Simulation summary

| Crystal | Case | Method | Remark | Result |
|---|---|---|---|---|
| amorphous In-Ga oxide (In:Ga = 1:1) | O atom (of those within 4 Å) whose 1s level changes most at interstitial H (charge -1) | r2SCAN | such values missed their lab check; a learned potential made the glass; some sites include a lasting rearrangement of the glass; most sites probably have a lower form | ¹⁷O NMR quadrupolar coupling magnitude abs(C_Q), averaged over 32 sites 4.12 MHz; ¹⁷O NMR quadrupolar coupling magnitude abs(C_Q), lowest of 32 sites 1.66 MHz; largest absolute ¹⁷O NQCC (C_Q) of 32 oxygen sites 5.87 MHz; standard deviation (1σ) of the magnitude of the ¹⁷O quadrupolar coupling constant C_Q over 32 sites 1.16 MHz; average of abs(C_Q) for oxygen-17 over the 3 sites where it is bound to 3 Ga 4.90 MHz; mean magnitude of the ¹⁷O quadrupolar coupling constant C_Q over the 7 sites coordinated by 2 In and 1 Ga 4.20 MHz |
| amorphous In-Ga-Zn-O (In:Ga:Zn = 4:2:3) | hydroxyl's O at interstitial H (charge -1; with two electrons trapped on metals) | LAK on r²SCAN geometries | such values missed their lab check; a learned potential made the glass; most sites may ionize in a larger cell; some sites include a lasting rearrangement of the glass; most sites are probably less stable than at charge +1 | mean magnitude of the ¹⁷O quadrupolar coupling constant C_Q over the 6 sites coordinated by 2 In and 1 Zn 5.60 MHz |
| amorphous In-Ga-Zn oxide (In:Ga:Zn = 1:2:1) | hydroxyl's O at interstitial H (charge -1; with two electrons trapped on metals) | LAK on r²SCAN geometries | such values missed their lab check; a learned potential made the glass; some sites may ionize in a larger cell; most sites include a lasting rearrangement of the glass; most sites are probably less stable than at charge +1 | mean magnitude of the ¹⁷O quadrupolar coupling constant C_Q over the 5 sites coordinated by 2 In and 1 Ga 5.54 MHz |
| amorphous Ga-Zn oxide (Ga:Zn = 1:2) | O atom (of those within 4 Å) whose 1s level changes most at an O vacancy (charge 0) | HSE06 on r²SCAN geometries | such values missed their lab check; a learned potential made the glass; some sites include a lasting rearrangement of the glass | ¹⁷O NMR quadrupolar coupling magnitude abs(C_Q), averaged over 28 sites 3.72 MHz; ¹⁷O NMR quadrupolar coupling magnitude abs(C_Q), lowest of 28 sites 1.34 MHz; largest absolute ¹⁷O NQCC (C_Q) of 28 oxygen sites 6.13 MHz; standard deviation (1σ) of the magnitude of the ¹⁷O quadrupolar coupling constant C_Q over 28 sites 1.28 MHz; mean magnitude of the ¹⁷O quadrupolar coupling constant C_Q over the 6 sites coordinated by 2 Ga and 1 Zn 4.88 MHz; mean magnitude of the ¹⁷O quadrupolar coupling constant C_Q over the 5 sites coordinated by 1 Ga and 2 Zn 4.58 MHz |
| amorphous In-Ga oxide (In:Ga = 1:2) | O atom (of those within 4 Å) whose 1s level changes most at an O vacancy (charge 0) | LAK on r²SCAN geometries | such values missed their lab check; a learned potential made the glass; some sites may ionize in a larger cell; some sites include a lasting rearrangement of the glass | mean magnitude of the ¹⁷O quadrupolar coupling constant C_Q over the 3 sites coordinated by 2 In and 2 Ga 2.37 MHz; mean magnitude of the ¹⁷O quadrupolar coupling constant C_Q over the 14 sites coordinated by 1 In and 2 Ga 4.69 MHz |
| amorphous In-Zn oxide (In:Zn = 1:5) | O atom (of those within 4 Å) whose 1s level changes most at interstitial H (charge -1) | r2SCAN | such values missed their lab check; a learned potential made the glass; some sites aren't minima in HSE06; some sites include a lasting rearrangement of the glass; most sites probably have a lower form | ¹⁷O NMR quadrupolar coupling magnitude abs(C_Q), averaged over 24 sites 2.67 MHz; ¹⁷O NMR quadrupolar coupling magnitude abs(C_Q), lowest of 24 sites 1.42 MHz; largest absolute ¹⁷O NQCC (C_Q) of 24 oxygen sites 5.50 MHz; standard deviation (1σ) of the magnitude of the ¹⁷O quadrupolar coupling constant C_Q over 24 sites 0.98 MHz; mean magnitude of the ¹⁷O quadrupolar coupling constant C_Q over the 3 sites coordinated by 1 In and 2 Zn 2.87 MHz; mean magnitude of the ¹⁷O quadrupolar coupling constant C_Q over the 8 sites coordinated by 1 In and 3 Zn 2.60 MHz |